DFT results

[r²SCAN+rVV10 shifted to the HSE06 gap] MnScInTe3 (Cmcm): long-wavelength refractive index = 3.37, ε_inf = 11.4, index of refraction at 589 nm = 4.53, long-wavelength birefringence = 0.106, birefringence (λ = 589 nm) = 0.284, energy at which direct absorption first reaches 1 per micrometre = 1.51 eV
[r²SCAN+rVV10 shifted to the HSE06 gap] Np2H2I3Cl (P3m1): long-wavelength refractive index = 2.23, ε_inf = 4.96, index of refraction at 589 nm = 2.34, long-wavelength birefringence = 0.061, birefringence (λ = 589 nm) = 0.101, energy at which direct absorption first reaches 1 per micrometre = 2.58 eV
[r²SCAN+rVV10 shifted to the HSE06 gap] CaSnSeS (Pmm2): long-wavelength refractive index = 3.95, ε_inf = 15.6, index of refraction at 589 nm = 3.65, long-wavelength birefringence = 0.646, birefringence (λ = 589 nm) = 0.795, energy at which direct absorption first reaches 1 per micrometre = 0.42 eV
[r²SCAN+U shifted to the HSE06 gap] KCr5O8 (C2/m): long-wavelength refractive index = 2.08, ε_inf = 4.35, index of refraction at 589 nm = 2.14, long-wavelength birefringence = 0.099, birefringence (λ = 589 nm) = 0.109, Vd = 28
[r²SCAN+U shifted to the HSE06 gap] Sr2Fe(CO3)F5 (P21/c): long-wavelength refractive index = 1.58, ε_inf = 2.48, index of refraction at 589 nm = 1.59, long-wavelength birefringence = 0.103, birefringence (λ = 589 nm) = 0.114, Vd = 49
[r²SCAN+rVV10 shifted to the HSE06 gap] C11H8AgN3O3S (P-1): long-wavelength refractive index = 1.81, ε_inf = 3.28, index of refraction at 589 nm = 1.86, long-wavelength birefringence = 0.352, birefringence (λ = 589 nm) = 0.389, Vd = 26
[r²SCAN+rVV10 shifted to the HSE06 gap] C10H8N4O3S (P2_1): long-wavelength refractive index = 1.80, ε_inf = 3.23, index of refraction at 589 nm = 1.85, long-wavelength birefringence = 0.166, birefringence (λ = 589 nm) = 0.180, Vd = 20
[r²SCAN shifted to the HSE06 gap+SOC] Li2Pb3HfS6 (C2/m): long-wavelength refractive index = 2.97, ε_inf = 8.82, index of refraction at 589 nm = 3.44, long-wavelength birefringence = 0.266, birefringence (λ = 589 nm) = 0.442, energy at which direct absorption first reaches 1 per micrometre = 2.11 eV
[r²SCAN+rVV10 shifted to the HSE06 gap] PtAuCl4 (P-1): long-wavelength refractive index = 2.52, ε_inf = 6.37, index of refraction at 589 nm = 1.63, long-wavelength birefringence = 1.252, birefringence (λ = 589 nm) = 1.147, energy at which direct absorption first reaches 1 per micrometre = 1.59 eV
[r²SCAN+U shifted to the HSE06 gap] Co6O5F7 (P1): long-wavelength refractive index = 2.40, ε_inf = 5.77, index of refraction at 589 nm = 3.08, long-wavelength birefringence = 0.571, birefringence (λ = 589 nm) = 0.667, energy at which direct absorption first reaches 1 per micrometre = 1.93 eV
[r²SCAN+rVV10 shifted to the HSE06 gap] PbPaCl6 (P-31c): long-wavelength refractive index = 1.83, ε_inf = 3.36, index of refraction at 589 nm = 1.87, long-wavelength birefringence = 0.002, birefringence (λ = 589 nm) = 0.003, Vd = 35
[r²SCAN+U shifted to the HSE06 gap] BaCaTiF7 (P2_1/c): long-wavelength refractive index = 1.52, ε_inf = 2.32, index of refraction at 589 nm = 1.53, long-wavelength birefringence = 0.025, birefringence (λ = 589 nm) = 0.026, Vd = 79